Calculated properties

With HSE06 hybrid DFT, we obtain for an O vacancy near the interface of nitrided SiO2 on the polar faces of 4H-SiC (3.9 Å into the amorphous SiO2 from interface 1, the Si face, (0001), of 4H-SiC against nitrided SiO2, at a site bonded to 2 Si) (remark: one site in one model; shallow levels aren't counted) a thermodynamically stable charge state with E$_{F}$ at the 4H-SiC valence band maximum of 2 e and a defect charge state with the Fermi level at the conduction band edge of 4H-SiC of 0.00 e.